At the r2SCAN+rVV10 level, orthorhombic K2PtAs2 (space group Cmmm) shows a B_0 of 30 GPa.

According to r2SCAN+rVV10, triclinic K2Te7 (space group P-1) (spin polarization neglected) has a B_0 of 17 GPa.

According to r2SCAN, Nb2Ni2In (space group Cmmm) (no spin) has a B_0 of 165 GPa.

According to r2SCAN, tetragonal YAlSi (space group I4_1md) has a B_0 of 92 GPa.

According to r2SCAN, tetragonal V3B2 (space group P4/mbm) has a B_0 of 270 GPa.

When WO3 (P21/c) is measured, the bulk modulus is 27 GPa. At the r2SCAN+rVV10 level, α-tungsten trioxide (space group P4/nmm) shows a B_0 of 176 GPa.

At the r2SCAN level, cubic NpOs2Al (space group Fm-3m) shows a B_0 of 212 GPa.

According to r2SCAN, orthorhombic NaScSn (space group Pnma) has a B_0 of 35 GPa.

At the r2SCAN level, orthorhombic ScNiP (space group Pnma) shows a B_0 of 158 GPa.

According to r2SCAN, NiPt5Ga2 (space group I4/mmm) has a B_0 of 231 GPa.

At the r2SCAN level, trigonal CsGaMo2O8 (space group P-3) shows a B_0 of 17 GPa.

At the PBE level, orthorhombic MnCrO4 (manganese chromate) (space group Cmmm) shows a B_0 of 223 GPa.

At the r2SCAN level, cubic LiAg2Al (space group Fm-3m) shows a B_0 of 82 GPa.

According to r2SCAN, cubic GdLuPd2 (space group Fm-3m) has a B_0 of 100 GPa.

According to PBE, monoclinic Sc2Al7 (space group C2/m) has a B_0 of 80 GPa.

According to r2SCAN+rVV10, orthorhombic GaRh3Se5 (space group Pmn2_1) has a B_0 of 126 GPa.

At the r2SCAN level, hexagonal GdIr5 (space group P6/mmm) shows a B_0 of 252 GPa.

According to r2SCAN, hexagonal Li3Tc3Ir4Pd2 (space group P-6m2) has a B_0 of 172 GPa.

According to r2SCAN, ScSbTe (space group P4/nmm) (no spin) has a B_0 of 68 GPa.

According to r2SCAN, orthorhombic ScIr2B2 (space group Fddd) has a B_0 of 211 GPa.

At the r2SCAN+rVV10 level, orthorhombic red lead shows a B_0 of 38 GPa.

At the r2SCAN+rVV10 level, tetragonal Cs2MgBe2Se4 (space group P4_2/mcm) shows a B_0 of 35 GPa.

According to PBE, rutile-type osmium dioxide has a B_0 of 282 GPa.

According to r2SCAN+rVV10, C2F (space group P-3m1) has a B_0 of 130 GPa.